DFT results

formula & space group & theory & volume per atom [Å³/atom] \\
\hline
AlPtO$_{4}$ & Pmmm, No. 47 & DFT (PBEsol) & 10.0 \\